Calculated properties

Formula & Space group & Method & Remark & ΔH$_{f}$ [eV/atom] & experimental value \\
\hline
orthorhombic scandium iridium silver boride (ScIr$_{2}$AgB$_{2}$) & Cmmm, no. 65 & optB86b-vdW & doubtful: it includes the strain energy of another functional's geometry & -0.25 & - \\
cubic magnesium gallium nitride (Mg$_{3}$GaN) & Pm-3m, no. 221 & LAK & - & -0.40 & - \\
orthorhombic gallium selenide (Ga$_{2}$Se$_{3}$) & Cmc2$_{1}$, no. 36 & rVV10 & - & -0.47 & Ga2Se3 (phase not stated): formation enthalpy -405.85 kJ/mol (298 K) \\
cubic Ga$_{4}$Sb$_{3}$P & P-43m, no. 215 & PET-MAD-S 1.6 (machine-learned potential) & - & -0.26 & - \\
monoclinic In$_{4}$PAsSb$_{2}$ & Cm, no. 8 & DFT (r2SCAN) & - & -0.27 & - \\
tetragonal intermetallic CoCu$_{5}$ & P4/mmm, no. 123 & vdW-DF-C09 & doubtful: it includes the strain energy of another functional's geometry & 0.07 & - \\
Ni3Ga2Zn & P-3m1 & DFT (r2SCAN) & - & -0.35 & - \\
BaP2O6 & P-31m & SCAN+rVV10 & - & -2.62 & - \\
RbK₄AuBi₂ & R3̄m & MS1 & - & -0.43 & - \\
K2AuBr2Cl2 & Cmmm & r2SCAN+SOC & - & -1.39 & - \\
HfZr2VN4 & P-6m2 & DFT (r2SCAN) & - & -1.59 & - \\
rhombohedral Ge$_{2}$TiNbO$_{6}$ & R3, no. 146 & vdW-DF2 & - & -2.44 & - \\